Computed values

Crystal & System & Theory & Remark & Added area-specific resistance vs. the undoped boundary [fΩ m²] & Resistance–area product (RA) [fΩ m²] & Average reflection probability R [%] & Landauer conductance per unit area [×10¹⁵ S/m²] \\
\hline
P at the Σ11 (113) symmetric tilt boundary about [1$\bar{1}$0] in fcc Rh & interstitial impurity, 2.78 impurity atoms per nm² & LAK + Landauer transport & the same calculation in r2SCAN missed its lab check on pure metals' clean boundaries; may not be converged & 0.099 & 0.285 & 40.4 & 1.420 \\
Zn at the Σ11 (113) symmetric tilt boundary about [1$\bar{1}$0] in fcc Cu & substitutional (Cu replaced), solute loading 3.14 atoms per nm² & LAK + Landauer transport & the same calculation in r2SCAN missed its lab check on pure metals' clean boundaries; may not be converged & 0.0138 & 0.0808 & 8.38 & 1.037 \\
Ta at the (221)[1$\bar{1}$0] Σ9 STGB of bcc Mo & substitutional (Mo replaced), solute loading 3.36 atoms per nm² & LAK + Landauer transport & the same calculation in r2SCAN missed its lab check on pure metals' clean boundaries; may not be converged & -0.208 & 0.737 & 45.9 & 0.6225 \\
P at the Σ3(111)[1$\bar{1}$0] symmetric tilt CTB of fcc Ir & substitutional (Ir replaced), solute loading 3.12 atoms per nm² & PBEsol+SOC + Landauer transport & the same calculation in r2SCAN missed its lab check on pure metals' clean boundaries; may not be converged & 0.293 & 0.430 & 43.9 & 1.019 \\